Relaxed structures from a DFT study of the ligand transfer O* + SF4 → O-SF3* + F*, which hands F to a top Ti atom (originally bonded to 5 O) on bare rutile TiO2(110)

They can include metastable forms and reference structures, such as a clean host or a free molecule. Learned potentials proposed many of the starting structures, and made any amorphous part.

A slab (F4H12O78STi36), relaxed in r2SCAN+rVV10 with the first 54 atoms held:
131
Lattice="10.9719 0 0 3.3121 10.4601 0 0 0 27.5" pbc="T T F"
H 0.693 0.504 6
H 3.074 2.247 6
H 5.455 3.991 6
H 7.835 5.734 6
H 10.216 7.477 6
H 12.597 9.221 6
H 6.201 1.511 6.433
O 2.484 1.582 6.391
O 4.865 3.325 6.391
H 8.581 3.255 6.433
H 10.962 4.998 6.433
O 7.245 5.068 6.391
H 2.371 6.741 6.433
O 9.626 6.812 6.391
H 4.751 8.485 6.433
O 12.007 8.555 6.391
H 7.132 10.228 6.433
O 3.415 10.299 6.391
O 6.676 0.872 7.001
O 9.057 2.615 7.001
O 11.438 4.358 7.001
O 2.846 6.102 7.001
O 5.227 7.845 7.001
O 7.608 9.588 7.001
Ti 0 0 8.27
Ti 5.486 0 8.27
O 9.032 0.152 8.27
O 4.321 1.591 8.27
Ti 2.381 1.743 8.27
Ti 7.867 1.743 8.27
O 11.413 1.895 8.27
O 6.701 3.335 8.27
Ti 4.761 3.487 8.27
Ti 10.247 3.487 8.27
O 2.821 3.639 8.27
O 9.082 5.078 8.27
Ti 1.656 5.23 8.27
Ti 7.142 5.23 8.27
O 5.202 5.382 8.27
O 11.463 6.821 8.27
Ti 4.037 6.973 8.27
Ti 9.523 6.973 8.27
O 7.583 7.125 8.27
O 2.871 8.565 8.27
Ti 6.417 8.717 8.27
Ti 11.903 8.717 8.27
O 9.963 8.869 8.27
O 5.252 10.308 8.27
O 6.676 0.872 9.538
O 9.057 2.615 9.538
O 11.438 4.358 9.538
O 2.846 6.102 9.538
O 5.227 7.845 9.538
O 7.608 9.588 9.538
O 2.384 1.726 10.304
O 4.782 3.481 10.297
O 7.158 5.224 10.304
O 9.539 6.966 10.299
O 11.934 8.721 10.308
O 3.327 10.451 10.318
Ti 3.526 2.668 11.434
Ti 10.694 7.919 11.441
Ti 1.136 0.919 11.506
O 2.426 4.187 11.54
Ti 5.916 4.42 11.463
O 4.806 5.928 11.547
Ti 8.305 6.167 11.462
O 7.189 7.673 11.547
O 9.572 9.419 11.542
Ti 13.08 9.665 11.512
O 8.635 0.702 11.558
O 4.736 1.032 11.556
O 11.018 2.447 11.551
O 7.117 2.778 11.557
O 9.497 4.523 11.554
O 11.88 6.263 11.554
O 3.289 8.003 11.575
O 5.67 9.748 11.575
Ti 6.646 0.92 11.681
Ti 9.028 2.661 11.668
Ti 11.411 4.408 11.669
Ti 2.82 6.146 11.686
Ti 5.201 7.89 11.686
Ti 7.583 9.633 11.682
O 2.405 1.754 12.824
O 4.771 3.483 12.835
O 7.153 5.229 12.841
O 9.535 6.973 12.837
O 11.905 8.698 12.836
O 0.007 0.008 12.88
O 6.674 0.878 13.526
O 9.064 2.625 13.516
O 11.44 4.367 13.52
O 2.852 6.084 13.531
O 5.244 7.82 13.528
O 7.637 9.577 13.526
Ti 2.407 1.727 14.61
Ti 4.774 3.478 14.624
Ti 7.147 5.229 14.633
Ti 9.537 6.975 14.627
Ti 11.918 8.705 14.627
Ti 3.323 10.451 14.761
O 9.042 0.096 14.9
O 11.484 1.879 14.94
O 2.842 8.579 14.932
O 5.266 10.343 14.883
O 4.315 1.629 14.963
Ti 7.871 1.733 14.999
O 6.689 3.373 14.962
Ti 10.24 3.506 14.96
O 2.873 3.592 14.961
O 9.061 5.113 14.969
Ti 1.671 5.216 15.016
O 5.245 5.335 14.969
O 11.436 6.842 14.968
Ti 4.049 6.963 15.012
O 7.624 7.077 14.967
Ti 6.431 8.707 15.005
O 10.002 8.817 14.965
Ti 8.809 10.449 15.012
O 6.698 0.863 16.076
O 9.091 2.589 16.061
O 11.454 4.309 16.076
O 2.855 6.09 16.08
O 5.228 7.855 16.073
O 7.611 9.59 16.078
F 0.037 0.081 16.852
F 1.874 1.423 17.499
S 11.34 1.707 17.798
F 11.726 2.943 18.726
F 11.164 0.799 19.039

A slab (F4H12O78STi36), relaxed in r2SCAN+rVV10 with the first 54 atoms held:
131
Lattice="10.9719 0 0 3.3121 10.4601 0 0 0 27.5" pbc="T T F"
H 0.693 0.504 6
H 3.074 2.247 6
H 5.455 3.991 6
H 7.835 5.734 6
H 10.216 7.477 6
H 12.597 9.221 6
H 6.201 1.511 6.433
O 2.484 1.582 6.391
O 4.865 3.325 6.391
H 8.581 3.255 6.433
H 10.962 4.998 6.433
O 7.245 5.068 6.391
H 2.371 6.741 6.433
O 9.626 6.812 6.391
H 4.751 8.485 6.433
O 12.007 8.555 6.391
H 7.132 10.228 6.433
O 3.415 10.299 6.391
O 6.676 0.872 7.001
O 9.057 2.615 7.001
O 11.438 4.358 7.001
O 2.846 6.102 7.001
O 5.227 7.845 7.001
O 7.608 9.588 7.001
Ti 0 0 8.27
Ti 5.486 0 8.27
O 9.032 0.152 8.27
O 4.321 1.591 8.27
Ti 2.381 1.743 8.27
Ti 7.867 1.743 8.27
O 11.413 1.895 8.27
O 6.701 3.335 8.27
Ti 4.761 3.487 8.27
Ti 10.247 3.487 8.27
O 2.821 3.639 8.27
O 9.082 5.078 8.27
Ti 1.656 5.23 8.27
Ti 7.142 5.23 8.27
O 5.202 5.382 8.27
O 11.463 6.821 8.27
Ti 4.037 6.973 8.27
Ti 9.523 6.973 8.27
O 7.583 7.125 8.27
O 2.871 8.565 8.27
Ti 6.417 8.717 8.27
Ti 11.903 8.717 8.27
O 9.963 8.869 8.27
O 5.252 10.308 8.27
O 6.676 0.872 9.538
O 9.057 2.615 9.538
O 11.438 4.358 9.538
O 2.846 6.102 9.538
O 5.227 7.845 9.538
O 7.608 9.588 9.538
O 2.387 1.728 10.307
O 4.782 3.479 10.3
O 7.16 5.221 10.306
O 9.537 6.96 10.299
O 11.932 8.717 10.301
O 3.333 10.456 10.314
Ti 3.532 2.668 11.445
Ti 10.692 7.91 11.436
Ti 1.147 0.923 11.502
O 2.427 4.186 11.545
Ti 5.918 4.417 11.465
O 4.809 5.927 11.548
Ti 8.302 6.163 11.467
O 7.191 7.671 11.548
O 9.571 9.416 11.543
Ti 13.081 9.663 11.491
O 8.638 0.7 11.556
O 4.737 1.031 11.559
O 11.019 2.444 11.561
O 7.117 2.775 11.561
O 9.499 4.52 11.562
O 11.88 6.263 11.556
O 3.29 8.004 11.568
O 5.671 9.748 11.573
Ti 6.65 0.917 11.682
Ti 9.032 2.662 11.683
Ti 11.414 4.405 11.685
Ti 2.823 6.144 11.682
Ti 5.202 7.891 11.683
Ti 7.588 9.631 11.686
O 2.409 1.749 12.834
O 4.774 3.483 12.839
O 7.154 5.226 12.845
O 9.537 6.971 12.838
O 11.906 8.702 12.819
O 3.321 10.457 12.871
O 6.676 0.872 13.528
O 9.057 2.62 13.527
O 11.446 4.369 13.529
O 2.858 6.087 13.527
O 5.244 7.828 13.527
O 7.632 9.577 13.529
Ti 2.4 1.74 14.626
Ti 4.774 3.479 14.631
Ti 7.157 5.223 14.638
Ti 9.536 6.966 14.628
Ti 11.914 8.706 14.602
Ti 0.023 0 14.727
O 9.046 0.092 14.924
O 11.473 1.873 14.908
O 2.835 8.577 14.926
O 5.262 10.35 14.909
O 4.315 1.631 14.966
Ti 7.876 1.742 15.001
O 6.687 3.37 14.972
Ti 10.262 3.482 15.01
O 2.873 3.6 14.965
O 9.063 5.11 14.969
Ti 1.67 5.225 15.016
O 5.247 5.337 14.972
O 11.44 6.853 14.966
Ti 4.055 6.96 15.001
O 7.623 7.076 14.969
Ti 6.434 8.71 15.009
O 10.002 8.816 14.964
Ti 8.815 10.452 15.016
O 6.709 0.849 16.084
O 9.087 2.58 16.075
O 11.453 4.346 16.079
O 2.851 6.117 16.084
O 5.219 7.862 16.074
O 7.617 9.585 16.079
F 0.017 0.001 16.874
S 13.016 9.527 17.788
F 9.485 0.384 18.555
F 3.229 8.923 18.564
F 11.971 8.769 18.746

A slab (F4H12O78STi36), relaxed in r2SCAN+rVV10 with the first 54 atoms held:
131
Lattice="10.9719 0 0 3.3121 10.4601 0 0 0 27.5" pbc="T T F"
H 0.693 0.504 6
H 3.074 2.247 6
H 5.455 3.991 6
H 7.835 5.734 6
H 10.216 7.477 6
H 12.597 9.221 6
H 6.201 1.511 6.433
O 2.484 1.582 6.391
O 4.865 3.325 6.391
H 8.581 3.255 6.433
H 10.962 4.998 6.433
O 7.245 5.068 6.391
H 2.371 6.741 6.433
O 9.626 6.812 6.391
H 4.751 8.485 6.433
O 12.007 8.555 6.391
H 7.132 10.228 6.433
O 3.415 10.299 6.391
O 6.676 0.872 7.001
O 9.057 2.615 7.001
O 11.438 4.358 7.001
O 2.846 6.102 7.001
O 5.227 7.845 7.001
O 7.608 9.588 7.001
Ti 0 0 8.27
Ti 5.486 0 8.27
O 9.032 0.152 8.27
O 4.321 1.591 8.27
Ti 2.381 1.743 8.27
Ti 7.867 1.743 8.27
O 11.413 1.895 8.27
O 6.701 3.335 8.27
Ti 4.761 3.487 8.27
Ti 10.247 3.487 8.27
O 2.821 3.639 8.27
O 9.082 5.078 8.27
Ti 1.656 5.23 8.27
Ti 7.142 5.23 8.27
O 5.202 5.382 8.27
O 11.463 6.821 8.27
Ti 4.037 6.973 8.27
Ti 9.523 6.973 8.27
O 7.583 7.125 8.27
O 2.871 8.565 8.27
Ti 6.417 8.717 8.27
Ti 11.903 8.717 8.27
O 9.963 8.869 8.27
O 5.252 10.308 8.27
O 6.676 0.872 9.538
O 9.057 2.615 9.538
O 11.438 4.358 9.538
O 2.846 6.102 9.538
O 5.227 7.845 9.538
O 7.608 9.588 9.538
O 0.033 0.003 10.296
O 2.395 1.741 10.315
O 4.765 3.467 10.298
O 7.164 5.218 10.292
O 9.546 6.959 10.304
O 11.923 8.703 10.292
Ti 5.893 4.381 11.412
Ti 13.105 9.666 11.41
O 8.633 0.702 11.534
O 4.808 5.934 11.533
Ti 8.304 6.143 11.465
O 7.191 7.667 11.533
Ti 10.703 7.895 11.465
O 3.299 8.004 11.547
O 9.574 9.413 11.534
Ti 6.661 0.917 11.605
Ti 1.231 0.96 11.573
O 4.751 1.023 11.559
O 11.005 2.449 11.562
Ti 3.494 2.614 11.573
O 7.116 2.765 11.55
O 2.428 4.203 11.564
O 9.499 4.516 11.564
O 11.884 6.263 11.566
Ti 5.195 7.884 11.584
O 5.672 9.733 11.559
Ti 9.051 2.649 11.677
Ti 11.422 4.394 11.68
Ti 2.831 6.123 11.686
Ti 7.602 9.612 11.684
O 2.393 1.743 12.85
O 4.792 3.496 12.828
O 7.156 5.222 12.833
O 9.534 6.973 12.84
O 11.921 8.711 12.834
O 14.276 10.445 12.821
O 6.691 0.844 13.515
O 9.05 2.608 13.533
O 11.442 4.368 13.535
O 2.87 6.115 13.539
O 5.25 7.82 13.506
O 7.638 9.562 13.524
Ti 0.019 0.003 14.61
Ti 4.771 3.475 14.617
Ti 7.16 5.21 14.618
Ti 9.529 6.981 14.634
Ti 11.934 8.704 14.62
Ti 6.336 8.642 14.834
Ti 5.605 0.062 14.89
O 4.352 1.62 14.895
O 11.425 1.836 14.916
O 2.889 3.616 14.924
O 7.624 7.091 14.949
O 5.225 10.298 14.867
O 9.071 0.102 14.95
Ti 7.932 1.763 15.005
O 6.698 3.367 14.951
Ti 10.277 3.496 15.005
O 9.071 5.118 14.965
Ti 1.663 5.221 15.008
O 5.252 5.339 14.958
Ti 4.026 6.937 15.016
O 11.444 6.855 14.964
O 2.857 8.59 14.953
O 9.997 8.828 14.959
Ti 2.402 1.729 15.077
O 6.695 0.856 16.049
O 5.267 7.856 16.043
O 9.085 2.615 16.083
O 11.47 4.334 16.079
O 2.858 6.09 16.089
O 7.575 9.611 16.123
F 2.429 1.643 16.843
F 8.578 8.439 17.835
S 7.349 9.435 17.825
F 4.772 0.335 18.037
F 7.325 9.275 19.486

A slab (F4H12O78STi36), relaxed in r2SCAN+rVV10 with the first 54 atoms held:
131
Lattice="10.9719 0 0 3.3121 10.4601 0 0 0 27.5" pbc="T T F"
H 0.693 0.504 6
H 3.074 2.247 6
H 5.455 3.991 6
H 7.835 5.734 6
H 10.216 7.477 6
H 12.597 9.221 6
H 6.201 1.511 6.433
O 2.484 1.582 6.391
O 4.865 3.325 6.391
H 8.581 3.255 6.433
H 10.962 4.998 6.433
O 7.245 5.068 6.391
H 2.371 6.741 6.433
O 9.626 6.812 6.391
H 4.751 8.485 6.433
O 12.007 8.555 6.391
H 7.132 10.228 6.433
O 3.415 10.299 6.391
O 6.676 0.872 7.001
O 9.057 2.615 7.001
O 11.438 4.358 7.001
O 2.846 6.102 7.001
O 5.227 7.845 7.001
O 7.608 9.588 7.001
Ti 0 0 8.27
Ti 5.486 0 8.27
O 9.032 0.152 8.27
O 4.321 1.591 8.27
Ti 2.381 1.743 8.27
Ti 7.867 1.743 8.27
O 11.413 1.895 8.27
O 6.701 3.335 8.27
Ti 4.761 3.487 8.27
Ti 10.247 3.487 8.27
O 2.821 3.639 8.27
O 9.082 5.078 8.27
Ti 1.656 5.23 8.27
Ti 7.142 5.23 8.27
O 5.202 5.382 8.27
O 11.463 6.821 8.27
Ti 4.037 6.973 8.27
Ti 9.523 6.973 8.27
O 7.583 7.125 8.27
O 2.871 8.565 8.27
Ti 6.417 8.717 8.27
Ti 11.903 8.717 8.27
O 9.963 8.869 8.27
O 5.252 10.308 8.27
O 6.676 0.872 9.538
O 9.057 2.615 9.538
O 11.438 4.358 9.538
O 2.846 6.102 9.538
O 5.227 7.845 9.538
O 7.608 9.588 9.538
O 0.033 0 10.298
O 2.398 1.735 10.316
O 4.766 3.465 10.296
O 7.165 5.218 10.293
O 9.546 6.958 10.305
O 11.925 8.702 10.293
Ti 5.929 4.326 11.41
Ti 13.144 9.614 11.414
O 8.637 0.698 11.534
O 7.117 2.764 11.549
O 4.812 5.933 11.536
Ti 8.341 6.088 11.467
O 7.193 7.665 11.535
Ti 10.74 7.842 11.466
O 9.578 9.413 11.534
Ti 1.267 0.908 11.575
Ti 6.685 0.87 11.587
O 4.755 1.024 11.563
O 11.008 2.446 11.562
Ti 3.522 2.569 11.576
O 2.428 4.198 11.561
O 9.498 4.515 11.567
O 11.883 6.262 11.565
Ti 5.231 7.837 11.604
O 3.301 8.004 11.552
O 5.674 9.732 11.562
Ti 9.072 2.603 11.686
Ti 11.446 4.349 11.681
Ti 2.857 6.09 11.679
Ti 7.622 9.572 11.685
O 4.79 3.501 12.823
O 7.157 5.222 12.836
O 9.533 6.973 12.842
O 11.919 8.711 12.836
O 14.278 10.446 12.83
O 2.395 1.736 12.851
O 6.709 0.842 13.51
O 9.055 2.594 13.54
O 11.443 4.356 13.535
O 2.872 6.105 13.534
O 5.263 7.822 13.517
O 7.64 9.552 13.526
Ti 4.766 3.477 14.612
Ti 7.16 5.204 14.621
Ti 9.527 6.979 14.636
Ti 11.931 8.701 14.621
Ti 3.336 10.454 14.62
Ti 5.596 0.061 14.841
O 4.353 1.619 14.869
O 11.43 1.829 14.932
O 6.697 3.361 14.95
O 2.888 3.613 14.919
O 2.857 8.582 14.949
Ti 6.334 8.627 14.887
O 5.23 10.292 14.897
O 9.074 0.096 14.966
Ti 7.919 1.749 15.017
Ti 10.267 3.485 15.009
O 9.071 5.111 14.962
Ti 1.652 5.212 15.005
O 5.252 5.334 14.956
O 11.443 6.849 14.962
Ti 4.013 6.923 15.007
O 7.625 7.086 14.962
O 9.999 8.824 14.959
Ti 2.403 1.727 15.084
O 6.668 0.845 16.046
O 9.078 2.608 16.09
O 11.464 4.327 16.079
O 2.851 6.081 16.084
O 5.251 7.828 16.05
O 7.607 9.63 16.126
F 2.478 1.679 16.848
F 8.327 8.272 17.84
S 7.822 9.771 17.83
F 6.288 9.555 18.017
F 7.954 9.729 19.493

A slab (F4H12O78STi36), relaxed in r2SCAN+rVV10 with the first 54 atoms held:
131
Lattice="10.9719 0 0 3.3121 10.4601 0 0 0 27.5" pbc="T T F"
H 0.693 0.504 6
H 3.074 2.247 6
H 5.455 3.991 6
H 7.835 5.734 6
H 10.216 7.477 6
H 12.597 9.221 6
H 6.201 1.511 6.433
O 2.484 1.582 6.391
O 4.865 3.325 6.391
H 8.581 3.255 6.433
H 10.962 4.998 6.433
O 7.245 5.068 6.391
H 2.371 6.741 6.433
O 9.626 6.812 6.391
H 4.751 8.485 6.433
O 12.007 8.555 6.391
H 7.132 10.228 6.433
O 3.415 10.299 6.391
O 6.676 0.872 7.001
O 9.057 2.615 7.001
O 11.438 4.358 7.001
O 2.846 6.102 7.001
O 5.227 7.845 7.001
O 7.608 9.588 7.001
Ti 0 0 8.27
Ti 5.486 0 8.27
O 9.032 0.152 8.27
O 4.321 1.591 8.27
Ti 2.381 1.743 8.27
Ti 7.867 1.743 8.27
O 11.413 1.895 8.27
O 6.701 3.335 8.27
Ti 4.761 3.487 8.27
Ti 10.247 3.487 8.27
O 2.821 3.639 8.27
O 9.082 5.078 8.27
Ti 1.656 5.23 8.27
Ti 7.142 5.23 8.27
O 5.202 5.382 8.27
O 11.463 6.821 8.27
Ti 4.037 6.973 8.27
Ti 9.523 6.973 8.27
O 7.583 7.125 8.27
O 2.871 8.565 8.27
Ti 6.417 8.717 8.27
Ti 11.903 8.717 8.27
O 9.963 8.869 8.27
O 5.252 10.308 8.27
O 6.676 0.872 9.538
O 9.057 2.615 9.538
O 11.438 4.358 9.538
O 2.846 6.102 9.538
O 5.227 7.845 9.538
O 7.608 9.588 9.538
O 2.406 1.727 10.315
O 4.768 3.464 10.298
O 7.162 5.222 10.293
O 9.539 6.968 10.304
O 11.92 8.707 10.292
O 3.349 10.458 10.295
Ti 5.973 4.272 11.412
Ti 13.19 9.552 11.41
O 8.645 0.705 11.534
O 11.009 2.444 11.547
O 7.127 2.769 11.546
O 2.428 4.196 11.546
O 9.499 4.516 11.545
O 4.802 5.926 11.538
Ti 8.38 6.038 11.466
O 11.882 6.262 11.546
Ti 10.775 7.798 11.466
O 3.292 7.994 11.547
Ti 1.304 0.86 11.573
O 4.758 1.023 11.575
Ti 3.565 2.519 11.573
Ti 9.101 2.55 11.583
Ti 2.901 6.052 11.605
O 7.191 7.669 11.552
O 9.575 9.415 11.554
O 5.674 9.728 11.574
Ti 6.709 0.828 11.686
Ti 11.475 4.324 11.683
Ti 5.275 7.806 11.677
Ti 7.653 9.539 11.68
O 2.399 1.735 12.85
O 4.794 3.495 12.827
O 7.154 5.227 12.833
O 9.54 6.965 12.841
O 11.916 8.715 12.833
O 3.308 10.438 12.821
O 6.722 0.857 13.539
O 9.066 2.611 13.507
O 11.446 4.362 13.523
O 2.849 6.09 13.514
O 5.244 7.806 13.533
O 7.643 9.557 13.534
Ti 4.773 3.472 14.617
Ti 7.149 5.225 14.619
Ti 9.552 6.949 14.634
Ti 11.92 8.723 14.62
Ti 3.342 10.449 14.61
Ti 10.173 3.403 14.834
O 4.342 1.634 14.918
O 11.417 1.843 14.872
O 2.881 3.631 14.9
O 9.084 5.099 14.945
Ti 1.773 5.296 14.89
O 2.858 8.587 14.943
O 5.221 10.307 14.908
O 9.073 0.101 14.959
Ti 7.85 1.715 15.017
O 6.698 3.366 14.952
O 5.253 5.34 14.958
O 11.455 6.836 14.954
Ti 4.098 7 15.006
O 7.639 7.073 14.972
Ti 6.456 8.713 15.004
O 10.011 8.812 14.97
Ti 8.814 10.44 15.009
Ti 2.396 1.738 15.074
O 9.099 2.622 16.044
O 2.857 6.098 16.049
O 6.688 0.86 16.089
O 11.473 4.291 16.124
O 5.255 7.846 16.083
O 7.614 9.6 16.078
F 2.326 1.78 16.84
S 11.267 4.101 17.827
F 10.697 5.576 17.87
F 1.818 4.385 18.016
F 11.137 4.1 19.49

A slab (F4H12O78STi36), relaxed in r2SCAN+rVV10 with the first 54 atoms held:
131
Lattice="10.9719 0 0 3.3121 10.4601 0 0 0 27.5" pbc="T T F"
H 0.693 0.504 6
H 3.074 2.247 6
H 5.455 3.991 6
H 7.835 5.734 6
H 10.216 7.477 6
H 12.597 9.221 6
H 6.201 1.511 6.433
O 2.484 1.582 6.391
O 4.865 3.325 6.391
H 8.581 3.255 6.433
H 10.962 4.998 6.433
O 7.245 5.068 6.391
H 2.371 6.741 6.433
O 9.626 6.812 6.391
H 4.751 8.485 6.433
O 12.007 8.555 6.391
H 7.132 10.228 6.433
O 3.415 10.299 6.391
O 6.676 0.872 7.001
O 9.057 2.615 7.001
O 11.438 4.358 7.001
O 2.846 6.102 7.001
O 5.227 7.845 7.001
O 7.608 9.588 7.001
Ti 0 0 8.27
Ti 5.486 0 8.27
O 9.032 0.152 8.27
O 4.321 1.591 8.27
Ti 2.381 1.743 8.27
Ti 7.867 1.743 8.27
O 11.413 1.895 8.27
O 6.701 3.335 8.27
Ti 4.761 3.487 8.27
Ti 10.247 3.487 8.27
O 2.821 3.639 8.27
O 9.082 5.078 8.27
Ti 1.656 5.23 8.27
Ti 7.142 5.23 8.27
O 5.202 5.382 8.27
O 11.463 6.821 8.27
Ti 4.037 6.973 8.27
Ti 9.523 6.973 8.27
O 7.583 7.125 8.27
O 2.871 8.565 8.27
Ti 6.417 8.717 8.27
Ti 11.903 8.717 8.27
O 9.963 8.869 8.27
O 5.252 10.308 8.27
O 6.676 0.872 9.538
O 9.057 2.615 9.538
O 11.438 4.358 9.538
O 2.846 6.102 9.538
O 5.227 7.845 9.538
O 7.608 9.588 9.538
O 2.405 1.728 10.314
O 4.771 3.461 10.297
O 7.168 5.215 10.292
O 9.549 6.955 10.304
O 11.925 8.7 10.292
O 3.351 10.456 10.296
Ti 5.979 4.264 11.412
Ti 13.194 9.548 11.41
O 8.638 0.695 11.533
O 4.814 5.929 11.53
Ti 8.39 6.027 11.465
O 7.191 7.663 11.531
Ti 10.787 7.782 11.467
O 3.302 7.997 11.549
O 9.577 9.41 11.532
Ti 6.725 0.811 11.607
Ti 1.307 0.857 11.575
O 4.759 1.018 11.565
O 11.014 2.443 11.555
Ti 3.567 2.515 11.572
O 7.122 2.758 11.553
O 2.433 4.193 11.557
O 9.503 4.51 11.564
O 11.888 6.257 11.566
Ti 5.283 7.788 11.58
O 5.675 9.725 11.565
Ti 9.103 2.558 11.675
Ti 11.488 4.304 11.68
Ti 2.9 6.052 11.687
Ti 7.654 9.544 11.681
O 2.403 1.73 12.85
O 4.789 3.502 12.826
O 7.159 5.22 12.832
O 9.536 6.971 12.839
O 11.921 8.708 12.834
O 14.273 10.45 12.822
O 6.707 0.823 13.519
O 9.068 2.586 13.531
O 11.457 4.347 13.532
O 2.886 6.092 13.538
O 5.258 7.801 13.505
O 7.651 9.546 13.525
Ti 0.022 0.001 14.611
Ti 4.773 3.475 14.614
Ti 7.167 5.202 14.618
Ti 9.532 6.975 14.633
Ti 11.938 8.696 14.621
Ti 6.342 8.634 14.823
Ti 5.61 0.054 14.896
O 4.364 1.611 14.886
O 11.438 1.827 14.93
O 6.705 3.356 14.94
O 2.894 3.602 14.934
O 7.63 7.081 14.949
O 2.865 8.58 14.945
O 5.231 10.286 14.859
O 9.079 0.092 14.962
Ti 7.935 1.756 15.004
Ti 10.285 3.485 15.003
O 9.08 5.108 14.955
Ti 1.669 5.214 15.008
O 5.26 5.329 14.966
O 11.452 6.843 14.954
Ti 4.032 6.932 15.018
O 10.005 8.817 14.97
Ti 2.417 1.713 15.082
O 5.275 7.849 16.041
O 6.699 0.852 16.052
O 9.089 2.61 16.081
O 11.474 4.329 16.078
O 2.863 6.084 16.089
O 7.579 9.597 16.123
F 2.462 1.613 16.847
F 8.481 8.255 17.766
S 7.339 9.352 17.816
F 4.874 0.172 18.094
F 7.307 9.106 19.466

A slab (F4H12O78STi36), relaxed in r2SCAN+rVV10 with the first 54 atoms held:
131
Lattice="10.9719 0 0 3.3121 10.4601 0 0 0 27.5" pbc="T T F"
H 0.693 0.504 6
H 3.074 2.247 6
H 5.455 3.991 6
H 7.835 5.734 6
H 10.216 7.477 6
H 12.597 9.221 6
H 6.201 1.511 6.433
O 2.484 1.582 6.391
O 4.865 3.325 6.391
H 8.581 3.255 6.433
H 10.962 4.998 6.433
O 7.245 5.068 6.391
H 2.371 6.741 6.433
O 9.626 6.812 6.391
H 4.751 8.485 6.433
O 12.007 8.555 6.391
H 7.132 10.228 6.433
O 3.415 10.299 6.391
O 6.676 0.872 7.001
O 9.057 2.615 7.001
O 11.438 4.358 7.001
O 2.846 6.102 7.001
O 5.227 7.845 7.001
O 7.608 9.588 7.001
Ti 0 0 8.27
Ti 5.486 0 8.27
O 9.032 0.152 8.27
O 4.321 1.591 8.27
Ti 2.381 1.743 8.27
Ti 7.867 1.743 8.27
O 11.413 1.895 8.27
O 6.701 3.335 8.27
Ti 4.761 3.487 8.27
Ti 10.247 3.487 8.27
O 2.821 3.639 8.27
O 9.082 5.078 8.27
Ti 1.656 5.23 8.27
Ti 7.142 5.23 8.27
O 5.202 5.382 8.27
O 11.463 6.821 8.27
Ti 4.037 6.973 8.27
Ti 9.523 6.973 8.27
O 7.583 7.125 8.27
O 2.871 8.565 8.27
Ti 6.417 8.717 8.27
Ti 11.903 8.717 8.27
O 9.963 8.869 8.27
O 5.252 10.308 8.27
O 6.676 0.872 9.538
O 9.057 2.615 9.538
O 11.438 4.358 9.538
O 2.846 6.102 9.538
O 5.227 7.845 9.538
O 7.608 9.588 9.538
O 2.406 1.725 10.314
O 4.769 3.461 10.296
O 7.164 5.221 10.292
O 9.54 6.966 10.304
O 11.922 8.706 10.292
O 3.349 10.457 10.297
Ti 5.979 4.265 11.41
Ti 13.193 9.549 11.412
O 8.646 0.704 11.537
O 11.011 2.445 11.545
O 7.129 2.766 11.547
O 2.43 4.195 11.545
O 9.501 4.516 11.547
O 4.804 5.924 11.533
Ti 8.381 6.037 11.466
O 11.883 6.26 11.546
Ti 10.781 7.789 11.465
O 3.294 7.994 11.545
Ti 1.307 0.855 11.573
O 4.757 1.019 11.574
Ti 3.569 2.511 11.572
Ti 9.103 2.55 11.602
Ti 2.909 6.044 11.583
O 7.19 7.666 11.553
O 9.575 9.412 11.551
O 5.674 9.726 11.575
Ti 6.714 0.82 11.677
Ti 11.473 4.316 11.684
Ti 5.275 7.805 11.685
Ti 7.656 9.536 11.679
O 2.399 1.731 12.849
O 4.797 3.492 12.821
O 7.154 5.225 12.833
O 9.54 6.964 12.84
O 11.917 8.713 12.833
O 3.309 10.441 12.827
O 6.721 0.85 13.532
O 9.079 2.612 13.514
O 11.445 4.356 13.523
O 2.86 6.097 13.506
O 5.24 7.803 13.538
O 7.64 9.55 13.534
Ti 4.776 3.463 14.61
Ti 7.146 5.222 14.619
Ti 9.552 6.945 14.634
Ti 11.92 8.717 14.619
Ti 3.337 10.451 14.617
Ti 1.773 5.282 14.836
O 4.344 1.627 14.908
O 11.417 1.844 14.902
O 6.697 3.361 14.942
Ti 10.163 3.4 14.886
O 2.883 3.625 14.876
O 9.084 5.095 14.949
O 11.456 6.833 14.944
O 5.219 10.307 14.916
O 9.071 0.097 14.958
Ti 7.837 1.702 15.005
O 5.252 5.334 14.959
Ti 4.083 6.987 15.016
O 7.637 7.069 14.971
O 2.857 8.585 14.951
Ti 6.447 8.703 15.008
O 10.01 8.806 14.971
Ti 8.804 10.429 15.004
Ti 2.397 1.733 15.078
O 9.071 2.612 16.048
O 2.84 6.071 16.043
O 6.681 0.853 16.083
O 11.5 4.315 16.124
O 5.248 7.837 16.088
O 7.608 9.593 16.078
F 2.379 1.808 16.843
S 11.701 4.493 17.826
F 10.433 5.44 17.826
F 11.018 3.104 18.026
F 11.7 4.648 19.488
